ScAlN2 (R-3m), neutral interstitial H, 28-atom cell
functional: DFT (PBE)
calculated largest gap near EF: 0.934 eV
calculated energy separation between the highest filled and lowest empty states: 0.000 eV

ZrNbCN (P4/mmm)
functional: PET-OMat-S (machine-learned potential)
cell volume per atom: 11.9 Å³ per atom

Re7B3 (P6_3mc), neutral B-site vacancy, 40-atom cell, B-rich
functional: DFT (PBEsol)
E_form: 1.25 eV

ZrTi3Si4 (Pm), under -2.4% of biaxial strain in the (100) plane (on the ordered crystal's own axes)
functional: DFT (PBE)
density of electronic states g(E) within roughly 0.4 eV on either side of the Fermi level: 0.386 states/eV per atom

NiPd3Pt2Si3 (Amm2)
functional: r2SCAN meta-GGA
cell volume per atom: 13.8 Å³ per atom

Cd2ZnS2Se (I-4m2), (100) facet, 8.1 Å film
functional: rev-vdW-DF2
ionization energy: 5.82 eV

PbGeCSi (P3m1), (11-20) facet, 7.6 Å film
functional: DFT (PBEsol)
avg. NN distance rNN: 2.067 Å
slab thickness between the outermost nuclei: 6.865 Å
closest atom–atom distance: 1.765 Å

HfTiO4 (I-4m2), (100) facet, 3.9 Å film
functional: PBEsol+U
electron affinity (EA): 3.47 eV

LaAgSb2 (P4/nmm), Bi atom occupying a Sb lattice site (4-fold site), 25% Bi
functional: DFT (PBEsol)
length of lattice vector a: 4.420 Å
c-axis length: 10.61 Å
mean distance between the dopant and its 4 nearest neighbours: 2.927 Å
volume change per atom: 1.508 %

TiTaSi4 (Amm2), neutral Si vacancy (site 2 of 4), 30-atom cell
functional: DFT (PBEsol)
average outward relaxation of the first-neighbor shell around the defect: -0.060 Å
maximum host-atom displacement: 0.272 Å

rock-salt NaBr (Fm-3m), (001) surface, 9.1 Å film
functional: LDA+SOC
ionization energy: 6.44 eV

Ba2N (R-3m), (11-20) facet, 9.8 Å film
functional: r2SCAN meta-GGA
vacuum work function: 2.14 eV

Ga4Al3As7 (Cm), neutral Al on the As site (site 3 of 7), 42-atom cell
functional: DFT-LDA
remark: doubtful: the moment doesn't fit the electron count, so bands are partly filled on this k-mesh
net spin magnetic moment per cell: 0.659 Bohr magnetons
largest atomic spin magnetic moment: 0.172 Bohr magnetons

GeTiO4 (P-42_1m), (100) facet, 6.8 Å film
functional: DFT-LDA
ionization energy: 8.26 eV

BaZnAsF (P4/nmm), (100) surface, 8.4 Å film
functional: PET-MAD-S 1.6 (machine-learned potential)
γ_surf: 0.67 J/m2

LaTiAl4 (P6/mmm)
functional: DFT (PBEsol)
length of lattice vector a: 4.450 Å
c-axis length: 6.873 Å
theoretical density: 4.151 g/cc
avg. NN distance rNN: 2.746 Å
closest atom–atom distance: 2.569 Å